Simulation summary

compound, space group, functional, remark, result
Mn2RhZn, I4/mmm, r2SCAN meta-GGA, -, cell volume per atom 14.1 Å³ per atom
CsNaTiO3, Cmcm, HSE06 hybrid DFT, -, calculated min. direct gap 5.22 eV
PBr5, P63/mmc, HSE06 hybrid DFT, -, calculated band gap 1.13 eV
Pa2Mo2O11, R-3m, r2SCAN meta-GGA, -, cell volume per atom 21.1 Å³ per atom
Hg2As3I, C2/c, HSE06 hybrid DFT, -, calculated min. direct gap 1.47 eV
Ac2Ti3O9, Cmmm, r2SCAN meta-GGA, the crystal is unstable, negative of the energy of reaction with solid silicon 1.26 eV per Si atom
PtCu2Te, I-4, r2SCAN meta-GGA, -, heat of formation 0.03 eV per atom
NaEuZnO3, P63mc, the free ion's multiplets, -, "μ_eff (free f ion, 300 K) 3.1 Bohr magnetons"